DFT results

With r2SCAN+U, we obtain for Mg31NiO32 (Pm-3m) a highest phonon frequency ω_max of 700 1/cm, a frequency of the uppermost LO branch as q → 0 of 697 1/cm, an average phonon frequency ⟨ω⟩ of 400 1/cm, a Debye temperature from the mean phonon frequency of 767 K, a largest phonon band gap of 0 1/cm and a zero-point energy of 74.3 meV/atom.